{"compound": "FeCO5", "space_group": "#1", "method": "r²SCAN+U+rVV10", "elastic tensor component C44 [GPa]": 20.3, "elastic tensor component C55 [GPa]": 31.9, "elastic tensor component C66 [GPa]": 47.7, "elastic tensor component C14 [GPa]": -1.2, "elastic tensor component C15 [GPa]": 7.7, "elastic tensor component C16 [GPa]": -2.5}
{"compound": "Ti4Mo3 intermetallic", "space_group": "#8", "method": "r2SCAN", "elastic tensor component C11 [GPa]": 246, "elastic tensor component C12 [GPa]": 115, "elastic tensor component C13 [GPa]": 118, "elastic tensor component C22 [GPa]": 288, "elastic tensor component C23 [GPa]": 109, "elastic tensor component C33 [GPa]": 233}
{"compound": "vanadium chromium arsenide VCrAs4", "space_group": "#8", "method": "r2SCAN", "elastic tensor component C44 [GPa]": 103, "elastic tensor component C55 [GPa]": 84.4, "elastic tensor component C66 [GPa]": 74.4, "elastic tensor component C15 [GPa]": 8.4, "elastic tensor component C25 [GPa]": 8.8, "elastic tensor component C35 [GPa]": -6.7}
{"compound": "CoNi2RhIr intermetallic", "space_group": "#11", "method": "r2SCAN", "elastic tensor component C46 [GPa]": 12.9}